{"compound": "4H-SiC", "space_group": "P63mc", "system": "interstitial Si, 4H polytype, charge +1, spin 1/2, about C1 symmetry, nucleus: Si with 3 C at 1.84 to 1.86 Å and 6 Si at 2.31 to 2.36 Å, part of the defect, 2.36 Å from the atom with the most spin", "method": "HSE06 hybrid DFT", "remark": "this charge is never the stable one; probably depends on the cell's size; sensitive to the k-mesh", "net spin within the atom's Voronoi cell [electrons]": 0.040, "s-orbital spin population in the atom's PAW sphere [electrons]": 0.002, "p contribution to the site's PAW-sphere spin magnetisation [electrons]": 0.010, "d-orbital spin population in the atom's PAW sphere [electrons]": 0.009}
{"compound": "monoclinic hafnium dioxide", "system": "vacancy-W pair (V_O–W_Hf), charge 0, spin 1, on the O site with 4 Hf at a mean 2.20 Å, about C1 symmetry, nucleus: Hf with 7 O at 2.04 to 2.25 Å, 3.4 Å from the atom with the most spin", "method": "r2SCAN on HSE06 geometries", "net spin within the atom's Voronoi cell [electrons]": 0.008}
{"compound": "ordered Hf₀.₅Zr₀.₅O₂", "space_group": "Pc, No. 7", "system": "vacancy-Ta pair (V_O–Ta_Hf), polar orthorhombic phase, Hf and Zr in alternate (001) planes, charge -2, spin 1/2, on the O site with 1 Hf and 2 Zr at a mean 2.11 Å, about C1 symmetry, nucleus: O with 1 Hf at 2.05 Å, 1 Ta at 2.12 Å and 1 Zr at 2.15 Å, 2.12 Å from the atom with the most spin", "method": "r2SCAN on HSE06 geometries", "net spin within the atom's Voronoi cell [electrons]": 0.043}
{"compound": "monoclinic zirconium oxide", "space_group": "P2₁/c, No. 14", "system": "C-Al pair (C_O–Al_Zr), charge 0, spin 1/2, on the O site with 3 Zr at a mean 2.09 Å, about C1 symmetry, nucleus: C with 1 O at 1.45 Å, 1 Al at 1.95 Å and 2 Zr at 2.22 to 2.78 Å, part of the defect and with the most spin", "method": "r2SCAN on HSE06 geometries", "remark": "this charge is never the stable one", "net spin within the atom's Voronoi cell [electrons]": 0.720}
{"compound": "rutile SnO2", "space_group": "P42/mnm", "system": "In on Sn's site next to interstitial H, charge +1, spin 1/2, about C1 symmetry, nucleus: Sn with 6 O at 2.05 to 2.08 Å, 4.8 Å from the atom with the most spin", "method": "HSE06 hybrid DFT", "net spin within the atom's Voronoi cell [electrons]": 0.000}
{"compound": "wurtzite aluminium nitride", "system": "Tc-for-Al substitution (Tc_Al), charge -1, spin 5/2, about C3v symmetry, nucleus: Tc with 4 N at 2.14 to 2.15 Å, part of the defect and with the most spin", "method": "DD-PBE0 on HSE06 geometries", "net spin within the atom's Voronoi cell [electrons]": 3.772}
{"compound": "zinc-blende Si₀.₅Ge₀.₅", "system": "Ta-for-Si substitution (Ta_Si), an ordered alloy, charge 0, spin 1/2, about D2d symmetry, nucleus: Ge with 3 Si at 2.39 to 2.40 Å and 1 Ta at 2.53 Å, 2.53 Å from the atom with the most spin, mean of 4 alike", "method": "HSE06 hybrid DFT", "net spin within the atom's Voronoi cell [electrons]": 0.015, "s-orbital spin population in the atom's PAW sphere [electrons]": -0.004, "p contribution to the site's PAW-sphere spin magnetisation [electrons]": -0.015, "d-orbital spin population in the atom's PAW sphere [electrons]": 0.007}
{"compound": "diamond-cubic germanium", "space_group": "Fd3̄m, No. 227", "system": "S-vacancy complex (V_Ge–S_Ge), at the measured lattice, charge +1, spin 1/2, about Cs symmetry, nucleus: Ge with 4 Ge at 2.44 to 2.47 Å, 4.19 Å from the atom with the most spin, mean of 2 alike", "method": "r2SCAN on HSE06 geometries", "remark": "probably depends on the cell's size; sensitive to the k-mesh", "net spin within the atom's Voronoi cell [electrons]": 0.037}